First-principles data

TiSiC2 (No. 160) / r2SCAN / hole mass (harmonic mean over directions): 1.366 m_e
Ca4H7F (No. 215) / PBEsol / hole mass (harmonic mean over directions): 0.309 m_e / shear modulus (Hill average): 34.23 GPa / Young's modulus (Hill average): 83.81 GPa / highest zone-centre vibration of the computed cell: 1065 cm⁻¹ / energy of mixing from CaF2 and CaH2 in the Fm-3m structure: -0.821 meV/atom / Poisson's ratio (Hill average): 0.224
AsSe2S3F (No. 1) / LDA / hole mass (harmonic mean over directions): 0.647 m_e
BaSrSeTe (No. 160) / r2SCAN / hole mass (harmonic mean over directions): 0.480 m_e
CsK3Ag2As2 (Pm) / HSE06 (remark: doubtful) / hole mass (harmonic mean over directions): 2.823 m_e
In5AlP6 (No. 156) / mTASK / hole mass (harmonic mean over directions): 0.307 m_e
ZnAs2Te (No. 160) / rev-vdW-DF2 / hole mass (harmonic mean over directions): 0.228 m_e
BaCaScTaO6 (F-43m) / PBEsol (remark: doubtful) / hole mass (harmonic mean over directions): 1.279 m_e
InAl3S4 (P63mc) / TASK / hole mass (harmonic mean over directions): 0.852 m_e
InAlO3 (No. 11) / mTASK (remark: doubtful) / hole mass (harmonic mean over directions): 1.545 m_e
ScSbO4 (No. 13) / vdW-DF3-opt1 (remark: doubtful) / hole mass (harmonic mean over directions): 2.529 m_e
HfSi4C5 (No. 156) / SCAN+rVV10 / hole mass (harmonic mean over directions): 0.672 m_e
Cd2HgZnTe4 (No. 115) / PBEsol / hole mass (harmonic mean over directions): 0.077 m_e / shear modulus (Hill average): 15.81 GPa / Young's modulus (Hill average): 42.30 GPa / elastic constant C11: 68.63 GPa / elastic constant C12: 24.68 GPa
Ga5P2As2Sb (I-4m2) / TASK / hole mass (harmonic mean over directions): 0.190 m_e
In2Al2PSb2As (No. 5) / LDA / hole mass (harmonic mean over directions): 0.138 m_e
Cs2HgTe2 (No. 139) / PBEsol / hole mass (harmonic mean over directions): 0.866 m_e / median energy of the optical transitions: 4.364 eV
K3YNb2O8 (No. 164) / SCAN+rVV10 / hole mass (harmonic mean over directions): 3.268 m_e
Mo2Se3Te (No. 187) / SCAN+rVV10 / hole mass (harmonic mean over directions): 0.674 m_e
MgYNO (No. 123) / LAK (remark: doubtful) / hole mass (harmonic mean over directions): 0.397 m_e
YSbV2O8 (No. 119) / PBEsol / hole mass (harmonic mean over directions): 1.479 m_e
HfTiN2S (No. 107) / PBEsol / hole mass (harmonic mean over directions): 0.465 m_e / shear modulus (Hill average): 26.35 GPa / Young's modulus (Hill average): 74.31 GPa / elastic constant C11: 180.3 GPa / elastic constant C12: 118.9 GPa
ZrTi2Pd3Si3 (P3m1) / SCAN+rVV10 / hole mass (harmonic mean over directions): 0.783 m_e
GaIn4BAs6 (No. 8) / HSE06 (remark: doubtful: the gap is so narrow that the bands may be inverted) / hole mass (harmonic mean over directions): 0.075 m_e
Mg4SnSe5 (No. 71) / MS1 / hole mass (harmonic mean over directions): 0.200 m_e
Sr4Y3Sc5O16 (No. 6) / r2SCAN / hole mass (harmonic mean over directions): 2.186 m_e / highest zone-centre vibration of the computed cell: 647.0 cm⁻¹ / energy of mixing from SrY2O4 and SrSc2O4 in the Pnma structure: 19.36 meV/atom
NaInZrF6 (No. 149) / PBEsol / hole mass (harmonic mean over directions): 1.705 m_e / shear modulus (Hill average): 7.61 GPa / Young's modulus (Hill average): 20.46 GPa / elastic constant C11: 41.63 GPa / elastic constant C12: 25.83 GPa
Li6OTe2 (P-3m1) / mBJ / hole mass (harmonic mean over directions): 0.558 m_e
SrMgO2 (No. 129) / PBEsol (remark: doubtful) / hole mass (harmonic mean over directions): 1.480 m_e
Ag2ZnSnS2Se2 (No. 42) / EV93 (remark: doubtful) / hole mass (harmonic mean over directions): 0.268 m_e
Li2IBr (No. 122) / vdW-DF-cx / hole mass (harmonic mean over directions): 1.504 m_e / shear modulus (Hill average): 4.64 GPa / Young's modulus (Hill average): 12.75 GPa / elastic constant C11: 20.24 GPa / elastic constant C12: 15.17 GPa / elastic constant C13: 15.29 GPa
Ba2SrCaTe4 (No. 65) / PBEsol+D3(BJ) / hole mass (harmonic mean over directions): 0.308 m_e / highest zone-centre vibration of the computed cell: 172.0 cm⁻¹ / energy of mixing from Ba3CaTe4 and Sr3CaTe4 in the Cmmm structure: 30.34 meV/atom
Ag2TlPBr6 (No. 148) / optPBE-vdW (remark: doubtful) / hole mass (harmonic mean over directions): 0.553 m_e